Computed values

Calculations on keutschite (AgCu₂AsS₄) with DFT (r2SCAN) yield an inverse effective permittivity 1/ε(∞) − 1/ε(0) for cooling by polar phonon emission of 0.0118.